DFT results

[rev-vdW-DF2] the reaction MoCp(CO)3* → MoCp(CO)2* + CO* on Mo(110) (remark: this method missed its lab check): forward barrier Ea,fwd, referenced to the adsorbed reactant = 0.48 eV